DFT results

Crystal & System & Theory & Remark & Result \\
\hline
amorphous In-Zn mixed oxide with a molar In-to-Zn ratio of 1:2 & O atom (bonded to 4 Zn; 3.22 Å from the defect) at interstitial H (charge -1; as a hydroxyl; nearest metals Zn at 2.5 Å, Zn at 2.5 Å, In at 2.7 Å, In at 2.9 Å and Zn at 3.0 Å) & HSE06 on r2SCAN geometries & such values missed their lab check; a learned potential made the glass; it may ionize in a larger cell; metals trap two of the electrons, and in HSE06 such forms are almost never as stable as charge +1; includes a lasting rearrangement of the glass & nuclear quadrupole coupling constant C_Q of ¹⁷O 2.68 MHz \\
GaSb (F-43m) with Si on 6.25% of the Ga sites (1.1×10²¹ cm⁻³) & periodic array of neutral dopants, at the undoped r2SCAN+rVV10 lattice, no spin-orbit coupling & r²SCAN & not checked against measurements & penetration of the Fermi level into the rigid conduction band of the undoped host filled with as many electrons 0.659 eV; N(E$_F$) of the undoped host with rigid bands filled to the same electron concentration 6.5e+21 per eV per cm³ \\